First-principles data

Compound; Symmetry; Method; Remark; Energy of mixing from CuAuIn and CoAuIn in the Imma structure [meV/atom]
Co3CuAu4In4; P2/m, #10; vdW-DF-cx; doubtful: it includes the strain energy of another functional's geometry; -5.252